Simulation summary

Task: estimate the DFT (PBEsol) result for Ni3Pd3Sb2 (space group I-4m2).
Answer: cell volume per atom 14.3 Å³/atom

Q: What does DFT (PBEsol) give for the Ta-Ni-Al compound TaNiAl (space group Cmmm)?
A: The cell volume per atom is 14.1 Å³/atom.

Q: What does DFT (PBEsol) give for the Ru-Ir compound RuIr (space group Cmmm)?
A: The cell volume per atom is 14.2 Å³/atom.

Task: estimate the PBE+D3(BJ) result for lithium phosphide (Li2P3) (space group C2/m) (at 4.5 GPa).
Answer: cell volume per atom 16.4 Å³/atom

Task: estimate the MACE-MPA-0 (machine-learned potential) result for NaLiTi4O8 (space group F-43m).
Answer: cell volume per atom 11.3 Å³/atom

Q: What does rev-vdW-DF2 give for tungsten rhenium sulfide (WReS4) (space group P-6m2)?
A: The cell volume per atom is 17.8 Å³/atom.

Task: estimate the GFN1-xTB (tight binding) result for niobium tungsten molybdenum selenide (NbW2MoSe8) (space group Pmm2) (uniaxially strained by -3.6% along [001]).
Answer: cell volume per atom 18.2 Å³/atom

Task: estimate the GFN1-xTB (tight binding) result for In5P3As2 (space group Cm).
Answer: cell volume per atom 27.1 Å³/atom